Simulation summary

| compound | symmetry | system | functional | remark | result | expt. |
|---|---|---|---|---|---|---|
| Ta2NbWCo8 | P-4m2 | - | vdW-DF3-opt1 | - | DOS near EF (about ±0.4 eV) 1.505 states/eV per atom | - |
| Sc4RhCu2Sn | R-3m | - | PET-OMat-S (machine-learned potential) | without LO-TO splitting | ω_max(Γ) 233 1/cm | - |
| Al2NAs | R-3m | - | r2SCAN+D4 | - | DOS near EF (about ±0.2 eV) 0.300 states/eV per atom | - |
| InGa6N7 | R3m | uniaxial strain ∥ [1-100]: -1% | r2SCAN | - | atomic volume 11.9 Å³/atom | - |
| Mg4SSe2Te | Pmm2 | at 2 gigapascals | PBEsol+D3(BJ) | - | calculated Eg^dir 1.970 eV | - |
| double perovskite Cs2NaTbCl6 | - | - | PBEsol | - | magnetic moment per atom 0.60 μB per atom | - |
| CrFBr2 | Immm | - | TM | - | calculated energy band gap 1.07 eV | - |
| ZrIr2Co | P4/mmm | - | mBEEF | - | formation enthalpy -0.56 eV atom⁻¹ | - |
| LuBiO4 | P21/c | uniaxial strain ∥ [001]: +1% | PET-MAD-S 1.6 (machine-learned potential) | - | energy relative to the unstrained structure 0.764 meV atom⁻¹; tension-positive uniaxial stress 1.814 GPa | - |
| AlMn | P4/mmm | biaxial ε∥ = +2.4%, (001) plane | PBEsol | not the ground state | lattice parameter a 2.857 angstrom; unit-cell edge length c 3.098 angstrom; crystal density 5.380 g/cm³; avg. NN distance rNN 2.546 angstrom; min. Al–1NN distance 2.546 angstrom; first-shell Al bond distance (max.) 2.857 angstrom | unstrained AlMn (τ (L1_0), P4/mmm): density = 5.2 g/cm³; unstrained AlMn (τ, tetragonally distorted CsCl type, P4/mmm): a = 2.77, c = 3.54 Å |
| MgSiO3 post-perovskite | Cmcm | - | r2SCAN+D3(BJ) | - | calculated Eg^dir 6.169 eV | MgSiO3 (enstatite, Pbca): band gap = 8.8 eV (300 K, normal-incidence specular reflectance) |
| In3Al5As3Sb5 | R3m | - | r2SCAN | - | crystal density 4.700 g/cm³; avg. NN distance rNN 2.609 angstrom; lattice parameter a 4.341 angstrom; unit-cell edge length c 85.27 angstrom; ⟨dNN⟩ (In site, 4-fold coordination) 2.727 angstrom | - |
| SrAg4Zn | P-6m2 | +1% biaxial strain in the (0001) plane | SevenNet-0 (machine-learned potential) | - | energy relative to the unstrained structure 0.966 meV atom⁻¹; average in-plane normal stress (+ tensile, − compressive) 0.699 GPa | - |
| Sr2UNiO6 | Fm-3m | - | SevenNet-l3i5 (machine-learned potential) | - | atomic volume 13.9 Å³/atom | - |
| CoPt7Si2 | I4/mmm | - | SCAN | doubtful: the cell isn't fully relaxed | magnetic moment per atom 0.28 μB per atom | - |
| Ca2N2Br | C2/c | biaxial ε∥ = -1%, (010) plane | PBEsol | - | calculated energy band gap 0.00 eV | - |
| Pb3Ge2Sn | I-4m2 | biaxial ε∥ = -0.75%, (001) plane | PBEsol | - | atomic volume 33.4 Å³/atom | - |
| CsCr5Te8 | C2/m | at 0.5 GPa | r2SCAN | - | DOS near EF (about ±0.4 eV) 0.230 states/eV per atom; spin polarisation of the electronic states near the Fermi level 78.37 %; largest single-site spin moment (m_max) 3.381 μ_B | - |
| SrCaPd2O6 | Amm2 | uniaxial strain ∥ [010]: -2.4% | HSE06 | - | calculated Eg^dir 2.176 eV | - |
| ZrCoGe | P63/mmc | - | PBEsol | - | crystal density 8.106 g/cm³; avg. NN distance rNN 2.513 angstrom; lattice parameter a 4.072 angstrom; unit-cell edge length c 6.355 angstrom; ⟨dNN⟩ (Zr site, 14-fold coordination) 2.886 angstrom | - |
| La2P4O8BrCl | I4/mmm | - | MACE-MPA-0 (machine-learned potential) | - | formation enthalpy -1.50 eV atom⁻¹ | - |
| Ti5Ga | Cmmm | - | MACE-MPA-0 (machine-learned potential) | - | atomic volume 16.7 Å³/atom | - |
| LaY2Zn6Al6 | Fmmm | - | PET-OMat-S (machine-learned potential) | - | compression modulus 77 GPa | - |
| NbTi2SnS8 | P3m1 | - | r2SCAN+rVV10 | - | DOS near EF (about ±0.4 eV) 0.299 states/eV per atom | - |